First-principles data

At the optB88-vdW//r²SCAN+rVV10 level, the reaction [C6H6O3P]* + Ru(tmm)(CO)3 → [C6H6O3P]Ru(tmm)(CO)2* + CO (Ru(tmm)(CO)3 = tricarbonyl(trimethylenemethane)ruthenium) at a full inhibitor layer of phenylphosphonic acid (bound by PhPO3H2 → PC6H6O3* + ½ H2; 4.5 per nm²), less one molecule per cell, on TiN(100) (clean surface) (1.78 nm² periodic slab model) (remark: not checked against measurements; a higher saddle may lie on the way) shows an apparent activation energy relative to the separated reactants of 2.17 eV and an activation energy from the adsorbed state of 2.90 eV.
At the transition-state theory on r²SCAN+rVV10 level, triethylaluminium adsorbed on a full inhibitor layer of butanethiol (bound by BuSH → C4H9S* + ½ H2; 5.7 per nm²), less one molecule per cell, on bare Ru(0001) (1.57 nm² cell, gas at 10 Pa) (remark: not checked against measurements; with estimated vibrations) shows a log10 of the equilibrium site occupancy (fraction of sites) by the intact molecule at 250 °C, neglecting reactions of -8.8.
According to r²SCAN+rVV10, tetrakis(dimethylamido)hafnium adsorbed on a full inhibitor layer of pentanenitrile (bound by BuCN → C5H8N* + ½ H2; 2.7 per nm²), less one molecule per cell, on bare W(110) (1.48 nm² cell) (remark: not checked against measurements) has a non-dissociative adsorption energy (negative if bound) of -1.06 eV.
According to r²SCAN+rVV10, the reaction Hf(NMe2)4 → Hf(NMe2)3* + NMe2* (Hf(NMe2)4 = tetrakis(dimethylamido)hafnium) at a full inhibitor layer of octylphosphonic acid (bound by OctPO3H2 → PC8H18O3* + ½ H2; 5.4 per nm²), less one molecule per cell, on Cu(111) (clean surface) (1.48 nm² periodic slab model) (remark: not checked against measurements; a surface atom is drawn up, over an unknown barrier; from a constrained structure, not a true saddle; its electronic state is in doubt; the inhibitors move aside, over an unknown barrier; the reference layer relaxed to a lower form) has an apparent activation energy relative to the separated reactants of 4.61 eV and an activation energy from the adsorbed state of 5.14 eV.
According to transition-state theory on r²SCAN+rVV10, the reaction [C6H5O3P]H* + Hf(NMe2)4 → [C6H5O3P]Hf(NMe2)3* + HNMe2 (Hf(NMe2)4 = tetrakis(dimethylamido)hafnium) at a full inhibitor layer of phenylphosphonic acid (bound by PhPO3H2 + OH* → PC6H5O3* + H* + H2O; 3.3 per nm²) on amorphous HfO2 with 6.7 OH per 100 Å² of surface (10 Pa gas pressure, 1.19 nm² cell) (remark: not checked against measurements; from a constrained structure, not a true saddle; one patch of a glass that a learned potential made; the top may be a constrained point on the way into the layer; with estimated vibrations) has an Arrhenius activation energy of the reaction from the adsorbed state at 250 °C of 1.17 eV, a log10(ν / s⁻¹) of the reaction out of the adsorbed state at 250 °C of 9.8, a log k (base 10, k in s⁻¹) for the surface reaction from the adsorbed state at 250 °C of -1.4, a log10 of the reverse rate constant in s⁻¹ at 250 °C of 7.9 and a log10 of the reaction probability per surface collision at 250 °C of -11.8.
At the transition-state theory on r²SCAN+rVV10 level, bis(ethylcyclopentadienyl)ruthenium adsorbed on a full inhibitor layer of aniline (bound by aniline + OH* → C6H6N* + H2O; 2.7 per nm²) on amorphous MoO3 with 4.1 OH per nm² (a model of molybdenum's native oxide) (1.46 nm² cell) (remark: not checked against measurements; one patch of a glass that a learned potential made; with estimated vibrations) shows an Arrhenius desorption activation energy of the intact molecule at 250 °C of 0.82 eV, a log10 of the prefactor of molecular desorption in s⁻¹ at 250 °C of 18.2, a lg(k_des/s⁻¹), molecular desorption, T = 150 °C of 8.4, a lg(k_des/s⁻¹), molecular desorption, T = 250 °C of 10.3 and a lg(k_des/s⁻¹), molecular desorption, T = 350 °C of 11.6.
According to ωB97M-V//r²SCAN+rVV10, the reaction Ru(acac)2(CO)2 → RuC12H14O6* (in which its C bonds to the surface's O; Ru(acac)2(CO)2 = bis(acetylacetonato)dicarbonylruthenium) on hydroxylated monoclinic ZrO2(-111), with 4.5 bridging OH per nm² (1.33 nm² cell) (remark: r2SCAN+rVV10 missed its lab check on barriers; crowded by its periodic images; includes a rearrangement of the surface; the adsorbed molecule has a nearly broken bond; the saddle may be that of another motion) has an activation energy from the adsorbed state of 2.76 eV.
According to r²SCAN+rVV10, the reaction O-[C3H9Si]* + WOCl4 → O-WOCl3* + [C3H9Si]Cl at a full inhibitor layer of (dimethylamino)trimethylsilane (bound by SiMe3(NMe2) + H* → SiC3H9* + C2H7N; 2.7 per nm²), less one molecule per cell, on amorphous Al2O3 with 7.2 OH per 100 Å² of surface (1.11 nm² periodic slab model) (remark: not checked against measurements; one patch of a glass that a learned potential made; the slab has a lower form) has an apparent activation energy relative to the separated reactants of 0.06 eV, an activation energy from the adsorbed state of 1.41 eV, a ΔE, separated reactants → adsorbed products of -1.37 eV and a reaction energy to the fully separated products, referenced to the separated reactants of -0.79 eV.
At the rev-vdW-DF2//r²SCAN+rVV10 level, the reaction Ge-H* + Hf(NMe2)4 → Ge-Hf(NMe2)3* + HNMe2 (Hf(NMe2)4 = tetrakis(dimethylamido)hafnium) on Si0.5Ge0.5(100) with Si–Ge dimers each carrying OH on the Si and H on the Ge, the OH alternating sides along the row (1.22 nm² periodic slab model) (remark: r2SCAN+rVV10 missed its lab check on barriers; one random arrangement of the alloy) shows an activation energy from the adsorbed state of 0.46 eV and an apparent activation energy relative to the separated reactants of -0.45 eV.
According to transition-state theory on ωB97M-V//r²SCAN+rVV10, the reaction O-H* + TiBr4 → O-TiBr3* + HBr at a full inhibitor layer of (dimethylamino)trimethylsilane (bound by SiMe3(NMe2) + H* → SiC3H9* + C2H7N; 2.8 per nm²), less one molecule per cell, on amorphous SiO2 with 4.1 OH per 100 Å² of surface (10 Pa gas pressure, 1.45 nm² cell) (remark: not checked against measurements; one patch of a glass that a learned potential made; the slab has a lower form; with estimated vibrations) has an Arrhenius activation energy of the reaction from the adsorbed state at 400 °C of 0.77 eV, a log k (base 10, k in s⁻¹) for the surface reaction from the adsorbed state at 400 °C of 7.1, a log10 of the reverse rate constant in s⁻¹ at 400 °C of 8.2 and a log10 of the reaction probability per surface collision at 400 °C of -6.4.